With RPBE//rev-vdW-DF2, we obtain for Si₂Cl₆* on Si-terminated Mo₃Si(110) (remark: the same calculation in rev-vdW-DF2 missed its lab check) a ΔE_ads (negative for stable adsorption) of 0.93 eV and a formation energy E_f with respect to gaseous HCl, SiH₄ and H₂ of -3.08 eV.
Calculations on Si(OEt)4 adsorbed on fluorinated monoclinic HfO2(-111), with 18.3 F per nm² (coverage 0.76 × 10¹⁴ cm⁻², molecular state) with HSE06-D3//r2SCAN+rVV10 (remark: not checked against measurements; the surface is metastable, as it has a lower form; a bond of the surface opens) yield a binding energy to the surface (negative if bound) of -2.15 eV.
Calculations on SiF3I adsorbed on Ni/Si-terminated NiSi(111) with RPBE//rev-vdW-DF2 (remark: the same calculation in rev-vdW-DF2 missed its lab check) yield a ΔE_ads (negative for stable adsorption) of 0.17 eV and a formation energy ΔE_f with respect to gaseous HF, SiH₄, HI and H₂ of -3.81 eV.
With RPBE-D3//r2SCAN+rVV10, we obtain for TiCl₄ precursor or reactant on a fluorinated hexagonal wurtzite ZnO(101̄0) surface with 11.9 fluorine atoms per nm² (coverage 0.75 × 10¹⁴ cm⁻², molecular state) (remark: not checked against measurements; partly dissociated, with a bond stretched by over 18%; the surface is metastable, as it has a lower form; at best metastable, as a reacted form is lower in r2SCAN+rVV10; a bond of the surface opens) a binding energy to the surface (negative if bound) of -0.45 eV.
With RPBE-D3//r2SCAN+rVV10, we obtain for aniline adsorbed on amorphous Si2N2O with 1.7 NH2, 3.4 OH and 3.4 NH per nm² (coverage 0.85 × 10¹⁴ cm⁻², molecular state) (remark: not checked against measurements; one small patch, and a learned potential made the glass; the surface is metastable, as it has a lower form) a binding energy to the surface (negative if bound) of -0.79 eV.
With ωB97M-V//r2SCAN+rVV10, we obtain for SiH(NMe2)3 adsorbed on AlN(0001), with NH2 on three in four of the top Al atoms and NH3 on the rest (coverage 1.00 × 10¹⁴ cm⁻², molecular state) (remark: not checked against measurements; the slab has an unscreened polarization field) a binding energy to the surface (negative if bound) of -0.71 eV.
Calculations on InMe3 adsorbed on α-quartz SiO2(0001) with 9.7 geminal silanols per nm² (coverage 0.70 per nm², intact) with ωB97M-V//r2SCAN+rVV10 (remark: the same calculation in r2SCAN+rVV10 missed its lab check) yield a binding energy to the surface (negative if bound) of -0.74 eV.
With RPBE//rev-vdW-DF2, we obtain for (CH3)3CNH2 adsorbed on Mo(110) (remark: the same calculation in rev-vdW-DF2 missed its lab check) a ΔE_ads (negative for stable adsorption) of -0.36 eV and a formation energy E_f with respect to gaseous CH₄, NH₃ and H₂ of 2.97 eV.
With r2SCAN+rVV10//rev-vdW-DF2, we obtain for adsorbed C₂H₂ on Al/Co-terminated CoAl(110) (remark: the same calculation in rev-vdW-DF2 missed its lab check; the slab's lower magnetic state isn't used) a ΔE_ads (negative for stable adsorption) of -3.48 eV and a formation energy ΔE_f with respect to gaseous CH₄ and H₂ of 1.43 eV.
Calculations on CH2CHCHO adsorbed on Rh(111) with rev-vdW-DF2 (remark: this method missed its lab check) yield a ΔE_ads (negative for stable adsorption) of -2.13 eV and a formation energy E_f with respect to gaseous CH₄, H₂O and H₂ of 2.46 eV.
With ωB97M-V//r2SCAN+rVV10, we obtain for SiH3(NMe2) adsorbed on hydroxylated hexagonal La2O3(0001), with 10.0 OH per nm² (coverage 0.83 × 10¹⁴ cm⁻², molecular state) (remark: not checked against measurements; one of several forms of this termination; the surface is metastable, as it has a lower form) a binding energy to the surface (negative if bound) of -0.90 eV.
With RPA+rSE@PBEsol//r2SCAN+rVV10, we obtain for HF adsorbed on bare Si0.5Ge0.5(100), with buckled dimers (p(2×2)) (coverage 0.82 per nm², intact) (remark: not checked against measurements; probably bound too strongly, as single excitations are large; one random arrangement of the alloy) a binding energy to the surface (negative if bound) of -0.35 eV.
With r2SCAN+rVV10, we obtain for HBr adsorbed on a free monolayer of WS2 (coverage 0.72 per nm², intact) (remark: not checked against measurements) a binding energy to the surface (negative if bound) of -0.17 eV.
Calculations on SiF₄ on the (110) surface of tungsten with RPBE//rev-vdW-DF2 (remark: the same calculation in rev-vdW-DF2 missed its lab check) yield a ΔE_ads (negative for stable adsorption) of 0.12 eV and a formation energy E_f with respect to gaseous HF, SiH₄ and H₂ of -4.51 eV.
With optB88-vdW//rev-vdW-DF2, we obtain for WOI₄ adsorbed on Si-terminated t-WSi₂(112) (remark: the same calculation in rev-vdW-DF2 missed its lab check; the surface itself rearranges; some starts fell apart, so it may be short-lived) a ΔE_ads (negative for stable adsorption) of -3.64 eV and an E_f (vs. W(s), HI(g), H₂O(g), H₂(g)) of -5.17 eV.
Calculations on CoCp2 adsorbed on bare Ru(0001) (coverage 0.99 × 10¹⁴ cm⁻², molecular state) with vdW-DF2 (remark: the same calculation in r2SCAN+rVV10 missed its lab check) yield a binding energy to the surface (negative if bound) of -0.98 eV.
Calculations on propane adsorbed on bare Cu(111) (coverage 1.14 × 10¹⁴ cm⁻², molecular state) with rev-vdW-DF2 (remark: the same calculation in r2SCAN+rVV10 missed its lab check) yield a binding energy to the surface (negative if bound) of -0.30 eV.
Calculations on CH₃CCH* on Al-terminated RuAl(100) with rev-vdW-DF2 (remark: this method missed its lab check; the program warned about an electronic state) yield a ΔE_ads (negative for stable adsorption) of -1.65 eV and a formation energy ΔE_f with respect to gaseous CH₄ and H₂ of 3.18 eV.
With RPA+rSE@PBEsol//r2SCAN+rVV10, we obtain for AlMe3 adsorbed on β-Si3N4(0001) with 6.0 Cl and 6.0 NH per nm² (coverage 0.67 per nm², intact) (remark: not checked against measurements; counts from the monomer, though the vapour can be largely dimers; at best metastable, as a reacted form is lower in r2SCAN+rVV10) a binding energy to the surface (negative if bound) of -0.36 eV.
Calculations on imidazole adsorbed on bare Cu2O(111) (coverage 0.81 per nm², intact) with RPBE-D3//r2SCAN+rVV10 yield a binding energy to the surface (negative if bound) of -1.80 eV.
With r2SCAN+rVV10, we obtain for Cr(CO)₆ adsorbed on hydroxylated anatase TiO₂(001) with 4.7 × 10¹⁴ terminal OH per cm² (coverage 0.78 × 10¹⁴ cm⁻², molecular state) (remark: not checked against measurements; the real surface's reconstruction is left out) a binding energy to the surface (negative if bound) of -0.55 eV.
With ωB97M-V//r2SCAN+rVV10, we obtain for InCl₃ on am-Al₂O₃ with a surface OH concentration of 7.2×10¹⁴ cm⁻² (coverage 0.90 × 10¹⁴ cm⁻², molecular state) (remark: not checked against measurements; one small patch, and a learned potential made the glass; counts from the monomer, though the vapour can be largely dimers; the surface is metastable, as it has a lower form; a bond of the surface opens) a binding energy to the surface (negative if bound) of -2.47 eV.
With rev-vdW-DF2//r2SCAN+rVV10, we obtain for hexafluoroacetylacetone (enol) adsorbed on amorphous InGaZnO4 with 6.9 OH per nm² (coverage 0.86 × 10¹⁴ cm⁻², molecular state) (remark: not checked against measurements; one small patch, and a learned potential made the glass; the surface is metastable, as it has a lower form; at best metastable, as a reacted form is lower in r2SCAN+rVV10; a bond of the surface opens) a binding energy to the surface (negative if bound) of -1.01 eV.
With RPBE-D3//r2SCAN+rVV10, we obtain for HNEtMe adsorbed on Si(100)-(2×1), with one Cl on each dimer atom (coverage 0.85 × 10¹⁴ cm⁻², molecular state) (remark: not checked against measurements) a binding energy to the surface (negative if bound) of -0.27 eV.
With rev-vdW-DF2//r2SCAN+rVV10, we obtain for AlMe3 adsorbed on hydroxylated bixbyite In2O3(111), with 3.4 bridging OH per nm² (coverage 0.56 × 10¹⁴ cm⁻², molecular state) (remark: not checked against measurements; counts from the monomer, though the vapour can be largely dimers; at best metastable, as a reacted form is lower in r2SCAN+rVV10) a binding energy to the surface (negative if bound) of -1.73 eV.
With r2SCAN+rVV10//rev-vdW-DF2, we obtain for MoI3 adsorbed on Si-terminated Mo5Si3(110) (remark: the same calculation in rev-vdW-DF2 missed its lab check) a ΔE_ads (negative for stable adsorption) of -5.73 eV and a formation energy relative to Mo(s), HI(g) and H₂(g) of -5.31 eV.
Calculations on HfCl₄ on clean monoclinic ZrO₂(001) (coverage 0.93 × 10¹⁴ cm⁻², molecular state) with RPBE-D3//r2SCAN+rVV10 (remark: not checked against measurements; partly dissociated, with a bond stretched by over 18%; the surface is metastable, as it has a lower form; a bond of the surface opens) yield a binding energy to the surface (negative if bound) of -2.93 eV.
Calculations on an otherwise clean buckled-dimer Ge(100)-p(2×2) slab with adsorbed atomic F (θ = 0.78 nm⁻²) with r2SCAN+rVV10 (remark: this method missed its lab check) yield a binding energy to the surface (negative if bound) of -4.52 eV and an E_ads (vs. ½ F₂) of -3.66 eV.
Calculations on C₂H₆/monolayer MoS₂, freestanding (coverage 0.72 × 10¹⁴ cm⁻², molecular state) with RPBE-D3//r2SCAN+rVV10 (remark: not checked against measurements) yield a binding energy to the surface (negative if bound) of -0.24 eV.
With r2SCAN+rVV10, we obtain for CO₂ adsorbed on the bare (111) facet of Ir (coverage 0.98 × 10¹⁴ cm⁻², molecular state) (remark: this method missed its lab check) a binding energy to the surface (negative if bound) of -0.26 eV.
Calculations on HCl adsorbed on the bare (111) facet of Ni (coverage 1.20 × 10¹⁴ cm⁻², molecular state) with vdW-DF2 (remark: the same calculation in r2SCAN+rVV10 missed its lab check; at best metastable, as a reacted form is lower in r2SCAN+rVV10) yield a binding energy to the surface (negative if bound) of -0.18 eV.
With RPA@PBEsol//r2SCAN+rVV10, we obtain for RuCp2 adsorbed on bare cubic TaN(100), distorted (coverage 0.65 per nm², intact) (remark: not checked against measurements; the thin slab distorts; the surface is metastable, as it has a lower form) a binding energy to the surface (negative if bound) of -0.66 eV.